Calculated properties

We ran PBEsol on the P_N defect (site 2 of 5) in rhombohedral Hf4Ti3C2N5 in R3m (20% P doping) and found that its electronic DOS in a window of about ±0.4 eV centered on the Fermi energy is 0.326 states/eV per atom.

We ran PBEsol on rhombohedral AgCu2Sn4 intermetallic in R-3m and found that its lowest ω_opt(Γ) (< 0 if imaginary) is 57.38 1/cm.

We ran PBEsol on the Au_i^0 defect in trigonal barium gold germanide Ba2Au6Ge3 in P31m (33-atom supercell, referenced to the pure elements) and found that its formation enthalpy is -0.2 eV.

When tetragonal barium titanium nickel arsenide BaTiNiAs2 in I-4m2 is calculated with r2SCAN, the unit-cell parameter a is 4.020 angstrom and the c-axis length is 13.47 angstrom.

We ran HSE06 on the I_S defect (site 6 of 8) in trigonal zinc sulfide ZnS in P3m1 (1 of 24 replaced) and found that its theoretical largest energy gap near the Fermi level is 2.845 eV and its theoretical occupied-unoccupied gap is 0.000 eV. As measured, undoped ZnS (phase not stated) has a band gap of 3.7 eV (bulk).

We ran r2SCAN on the (110) surface of NaMnSi2O6 in C2/c (12.6 Å film) and found that its max. atomic spin moment m_s is 3.443 Bohr magnetons.

We ran SOGGA11 on the W_In defect in 3R-CuInO2 (1 of 7 replaced) (remark: doubtful: the moment doesn't fit the electron count, so bands are partly filled on this k-mesh) and found that its total spin moment m_s of the cell is 2.404 Bohr magnetons and its max. atomic spin moment m_s is 1.680 Bohr magnetons.

When La3Co3Bi in P63/m is calculated with r2SCAN, the E_form is -0.3 eV atom⁻¹.

We ran r2SCAN+D3(BJ) on the V_Ta^0 defect (site 1 of 2) in monoclinic hafnium tantalum titanium oxide HfTa2TiO8 in Cm (36-atom simulation cell) and found that its electronic DOS in a window of about ±0.4 eV centered on the Fermi energy is 0.149 states/eV per atom.

We ran PBEsol on the (110) surface of InGeI3 in Cmcm (16.5 Å film) and found that its IP is 5.5 eV.

We ran HSE06 on zincblende ScN and found that its optical transition energy (median) is 7.414 eV.

We ran PBEsol on Co substituting for Al in TiCu2Al in Fm-3m (1 in 8) (remark: doubtful) and found that its total spin moment m_s of the cell is 1.238 Bohr magnetons.

When the V_S^0 defect (site 8 of 8) in trigonal zirconium tungsten molybdenum sulfide ZrWMo2S8 in P3m1 (36-atom simulation cell) is calculated with optB88-vdW, the electronic DOS in a window of about ±0.4 eV centered on the Fermi energy is 0.207 states/eV per atom.

We ran HSE06 on a (010) slab of monoclinic lanthanum scandium indium oxide La2ScInO6 in P2_1/c (film 5.7 angstroms in thickness) and found that its theoretical direct band gap is 4.253 eV.

We ran HSE12 on Hf2Nb16C15 in P1 (far pair) and found that its electronic DOS in a window of about ±0.4 eV centered on the Fermi energy is 0.239 states/eV per atom.

When a (001) slab of orthorhombic bismuth aluminum oxide BiAlO3 in Pcca (film 14.7 angstroms in thickness) is calculated with HSE06, the electron affinity χ is 3.2 eV.

When a neutral Pt vacancy in SnPtS4 in P3m1 (24-atom cell) is calculated with rev-vdW-DF2, the average nearest-neighbor outward relaxation at the defect site is -0.133 angstrom and the maximum host-atom displacement Δr_max is 0.840 angstrom.

When the Re_Ge defect in stannite Cu2ZnGeTe4 (1 of 5 replaced) is calculated with TM (remark: doubtful: it includes the strain energy of another functional's geometry), the substitutional energy is 2.8 eV.

When monoclinic K2PbGe2Se4 in C2/m is calculated with MACE-MPA-0 (machine-learned potential), the atomic volume is 30 A^3/atom.

When the Bi_Sn defect in monoclinic tin titanium oxide SnTi3O7 in P2_1/m (1 of 4 replaced) is calculated with LDA (remark: doubtful: it includes the strain energy of another functional's geometry), the substitutional energy is 1.0 eV.

We ran PBEsol on a (110) thin film of Ca2Sn2AsP (about 12 Å thick, with barium in place of the outermost calcium) and found that its mean distance to the closest neighbouring atom is 2.639 angstrom, its thickness d from the bottommost to the topmost atom is 9.642 angstrom and its distance from a substituted site to the nearest host atom in the film is 2.978 angstrom.

We ran r2SCAN on a (100) slab of orthorhombic Fr5Br4I in Immm (film 7.9 angstroms in thickness) and found that its electron affinity χ is 1.5 eV.

We ran MGGAC on Pd12Zn3Bi in P4/mmm and found that its electronic DOS in a window of about ±0.4 eV centered on the Fermi energy is 0.711 states/eV per atom.

When C substituting for N in MgCoNi2N in P2/m (1 in 6) is calculated with r2SCAN, the substitutional energy is 0.4 eV.